Calculated properties

LiAgCl2(110) (P4/mmm), 10.7-Å-thick slab by MS2 (remark: doubtful: it includes the strain energy of another functional's geometry) => surface energy per unit area 0.10 J/m2
K2GeF6 (potassium hexafluorogermanate) (P-3m1), (10-10) surface, 14.6-Å-thick slab by HSE06@PBE => E_vac − E_CBM 0.89 eV